Computed values

## cubic ScCo2Sn intermetallic (space group Pm-3m, cubic)
HSE12s results
theoretical band gap Eg: 0.00 eV

## cubic magnesium gold antimonide (MgAuSb) (space group F-43m, cubic), +2% equibiaxial strain in (001)
hybrid DFT (HSE06) results
theoretical band gap Eg: 0.00 eV